- GeSe in non-crystalline form, reaction Ge-Se + NH3 → Ge-NH2 + H-Se of one molecule with one Ge-Se bond, single typical site, bond length 2.4 Å, target Ge coordination: 4 Se, leaving Se coordination: 2 Ge, bond angle at Se: 98°, molecule alongside but not yet reacted: r²SCAN+rVV10 (remark: a learned potential made the glass; other bonds change too) Ge(attacked)–Se(leaving) distance 2.41 angstrom, Ge(attacked)–N(molecule) distance 3.53 angstrom, N–H distance (N from the molecule, H the transferred atom) 1.02 angstrom, leaving Se–transferred H separation 3.20 angstrom